Simulation summary

| formula | symmetry | system | functional | remark | result | measured |
|---|---|---|---|---|---|---|
| (335)-oriented Pt surface | #225 | unreconstructed (111) vicinal | RPBE on rescaled PBEsol geometries | not checked against measurements | work function Φ 5.42 eV | Pt (Fm-3m): work function = 5.36 eV (average over surfaces) |
| Co | #194 | brittle cleavage along a (0001) sheet of Pt solutes occupying Co lattice sites, Pt at the cleaved surface after relaxation, Pt areal density 4.78 nm⁻², i.e. 1 per 4 in-plane primitive cells, uncharged cell, interlayer spacing 1.98 Å at the cut | DFT-PBEsol | - | work function Φ (of the face with Pt) 5.31 eV | - |
| (301)-oriented Ni surface | #225 | unreconstructed (100) vicinal | LDA on rescaled PBEsol geometries | not checked against measurements | work function Φ 4.99 eV | Ni (fcc, Fm-3m): work function = 5 eV (photoelectric) |
| Al(111) with a top layer of composition Al0.75Sn0.25 | - | - | RPBE | the added element's arrangement is assumed | work function Φ 4.01 eV | - |